According to DFT (r2SCAN), Pt₃Cu₄Zn intermetallic (Immm, No. 71) has a shortest Cu–Cu bond length of 2.53 Å, a shortest Pt–Cu distance of 2.56 Å and a shortest Pt–Zn distance of 2.67 Å.
According to r2SCAN+rVV10, C6H10N4O4 (P-1) has a shortest H–N distance of 1.03 Å, a shortest C–H distance of 1.09 Å, a shortest C–O distance of 1.21 Å and a shortest C–N distance of 1.33 Å.
According to r2SCAN+U, CuP₂O₆ (C2/c, No. 15) has a shortest P–O distance of 1.48 Å and a shortest Cu–O distance of 1.93 Å.
At the DFT (r2SCAN) level, Hf₅MnZn₄ intermetallic (P4/mmm, No. 123) shows a shortest Hf–Mn distance of 2.74 Å and a shortest Hf–Zn distance of 2.83 Å.
According to DFT (r2SCAN), TiFeIr₂ intermetallic (P4/mmm, No. 123) has a shortest Fe–Ir distance of 2.65 Å and a shortest Ti–Ir distance of 2.65 Å.
According to r2SCAN+rVV10, C₈H₁₀ClNO₃ (P1̄, No. 2) has a shortest H–O distance of 0.97 Å, a shortest H–N distance of 1.05 Å, a shortest C–H distance of 1.08 Å, a shortest C–O distance of 1.22 Å, a shortest C–C bond length of 1.34 Å and a shortest H–Cl distance of 2.07 Å.
According to r2SCAN+rVV10, C₃H₉Li₂NO₇S (P1̄, No. 2) has a shortest O–H distance of 0.97 Å, a shortest N–H distance of 1.03 Å, a shortest C–H distance of 1.09 Å, a shortest C–O distance of 1.26 Å, a shortest O–S distance of 1.46 Å and a shortest Li–O distance of 1.88 Å.
According to r2SCAN+rVV10, Rh2S2IBr (Cm) has a shortest Rh–S distance of 2.28 Å, a shortest Rh–Br distance of 2.64 Å and a shortest Rh–I distance of 2.73 Å.
According to DFT (r2SCAN), Sc3Al2 (P42/mnm) has a shortest Al–Al bond length of 2.67 Å and a shortest Sc–Al distance of 2.86 Å.
According to r2SCAN+rVV10, strontium bismuth selenide (Sr₃BiSe₄) (I4/mmm, No. 139) has a shortest Bi–Se distance of 3.02 Å and a shortest Sr–Se distance of 3.07 Å.
At the DFT (r2SCAN) level, lanthanum silver silicide (La₃Ag₄Si₄) (Immm, No. 71) shows a shortest Si–Si bond length of 2.43 Å, a shortest Ag–Si distance of 2.64 Å, a shortest La–Ag distance of 3.17 Å and a shortest La–Si distance of 3.19 Å.
According to DFT (r2SCAN), calcium indium silicide (Ca₄InSi₃) (Pmm2, No. 25) has a shortest Si–Si bond length of 2.50 Å, a shortest In–Si distance of 2.66 Å, a shortest Ca–Si distance of 3.08 Å and a shortest Ca–In distance of 3.17 Å.